compound, system, method, remark, result
"bare α-quartz SiO2(0001), closed by siloxane bridges", "reaction Hf(NEtMe)4 → Hf(NEtMe)3* + NEtMe* (dissociative adsorption), in-plane supercell area 1.44 nm²", r2SCAN+rVV10, not checked against measurements; may be largely strain, reaction energy (from the separated reactants to the product) 2.43 eV
amorphous InGaZnO4 of low density (5.24 g/cm³), "Zn atom (bonded to 4 O; 3.75 Å from the defect) at an O vacancy holding one H (charge -1; as H on metal; the missing O was bonded to 2 In and 1 Ga; nearest metals Ga at 1.8 Å, In at 2.2 Å, In at 2.5 Å, Ga at 3.2 Å and In at 3.5 Å)", DFT-r2SCAN, "not checked against measurements; a learned potential made the glass; metals trap two of the electrons, and in HSE06 such forms are almost never as stable as charge +1; includes a lasting rearrangement of the glass; without the cell's charged background, about 0.2 eV higher per unit of positive charge; with the core hole its sign may differ", initial-state Zn 1s binding-energy shift (relative to its element's mean in the defect-free film) 0.06 eV; initial-state Zn 1s binding-energy shift (relative to the same atom without the defect) 0.07 eV